First-principles data

[transition-state theory on ωB97M-V//r²SCAN+rVV10] amorphous Si3N4 with 4.3×10¹⁴ cm⁻² NH2 and 4.3×10¹⁴ cm⁻² NH, (cyclopentadienyl)tris(dimethylamido)hafnium adsorbed on a full inhibitor layer of CF3COOH (bound by CF3COOH + NH2* → C2O2F3* + NH3; 3.4 per nm²), less one molecule per cell,, cell footprint 1.16 nm² (remark: not checked against measurements; one patch of a glass that a learned potential made; the slab has a lower form; with estimated vibrations): Arrhenius desorption activation energy of the intact molecule at 250 °C = 1.00 eV, log10 of the rate coefficient for molecular desorption in s⁻¹ at 150 °C = 7.2, log10 of the rate coefficient for molecular desorption in s⁻¹ at 250 °C = 9.5, log10 of the rate coefficient for molecular desorption in s⁻¹ at 350 °C = 11.0
[transition-state theory on optB88-vdW//r²SCAN+rVV10] SiOCH, modeled as methylated amorphous SiO2 with 2.8 Si-CH3 and 1.4 OH per nm², (ethylcyclopentadienyl)(pyrrolyl)ruthenium adsorbed on a full inhibitor layer of (dimethylamino)trimethylsilane (bound by SiMe3(NMe2) + H* → SiC3H9* + C2H7N; 0.7 per nm²), cell footprint 1.45 nm² (remark: not checked against measurements; one patch of a glass that a learned potential made; the slab may have a lower form; with estimated vibrations): Arrhenius desorption activation energy of the intact molecule at 250 °C = 0.80 eV, log10 of the rate coefficient for molecular desorption in s⁻¹ at 150 °C = 8.4, log10 of the rate coefficient for molecular desorption in s⁻¹ at 250 °C = 10.2, log10 of the rate coefficient for molecular desorption in s⁻¹ at 350 °C = 11.5
[transition-state theory on rev-vdW-DF2//r²SCAN+rVV10] bare W(110) surface, H2O adsorbed on a full inhibitor layer of butanethiol (bound by BuSH → C4H9* + S* + ½ H2; 2.7 per nm²), cell footprint 1.48 nm² (remark: r2SCAN+rVV10 missed its lab check on layers' densities and losses; includes a rearrangement of the surface): Arrhenius desorption activation energy of the intact molecule at 250 °C = 0.30 eV, log10 of the rate coefficient for molecular desorption in s⁻¹ at 150 °C = 12.2, log10 of the rate coefficient for molecular desorption in s⁻¹ at 250 °C = 12.9